First-principles data

Within HSE, cubic ordered Mg0.5Cd0.5Cu in Fm-3m is found to have a calculated Eg of 0.00 eV.

Within GGA-PBEsol, HfMoWO8 in P3m1 is found to have a calculated Eg of 3.41 eV.

Within HSE, hexagonal CaAuSb (calcium gold antimonide) in P63mc (ε_[1-100] = +2.4%, uniaxial) is found to have a calculated Eg of 0.00 eV.

orthorhombic YZn3Co2 intermetallic in Cmmm was studied in HSE, where its calculated Eg equals 0.00 eV.

rhombohedral Li3TaSSe3 in R3m was studied in SCAN, where its calculated Eg equals 3.03 eV.

Within GGA-PBEsol, tetragonal ordered Cd0.5Zn0.5SnAs2 in I-4 (at a pressure of 3 GPa) is found to have a calculated Eg of 0.00 eV.

As measured, GeS2 (amorphous, glass) has an optical gap of 3.2 eV (approximate). GeS2 in Pna21 was studied in HSE, where its calculated Eg equals 3.50 eV.

MgZrIrGa in F-43m was studied in HSE, where its calculated Eg equals 1.43 eV.